Simulation summary

Within hybrid DFT (HSE06), Hf4RhPd (P4/mmm) is found to have a mean density of states in a window of roughly ±0.2 eV centred on EF of 0.560 states/eV per atom.
Within DFT (PBEsol), the Ta-W compound TaW4 (R-3m) is found to have an average volume per atom of 16.0 Å³ per atom.